Simulation summary

crystal	space group	case	method	remark	result
Cr-Co compound Cr3Co	Pm-3n	-	r2SCAN	-	nearest-neighbour spacing d(Cr–Cr) 2.27 Å; Cr–Co nearest-neighbor distance 2.54 Å
Co-Rh-Pt compound Co2RhPt	P4/mmm	(100)-oriented surface, CoRh termination above CoPt and, on the other side, CoPt termination above CoRh	r2SCAN	-	mean surface energy γ 2.20 J m-2; average of the principal surface stresses (mean of both faces, tension positive) 2.8 N/m
Zr3SiO8	I-42m	Ni on Zr's site, site 4d at 0 0.5 0.25	r²SCAN with HSE06 band edges	-	unpaired electron count at charge +2 2; unpaired electron count at charge +1 1; unpaired electron count at charge 0 0.00; unpaired electron count at charge -1 3; unpaired electron count at charge -2 2; unpaired electron count at charge -3 1
Ba2SrWO6	C2/m	La on Sr's site	r²SCAN with HSE06 band edges	further charges may be stable	spectral width of the emission at T = 300 K (h⁺ capture, initial q = 0) 0.64 eV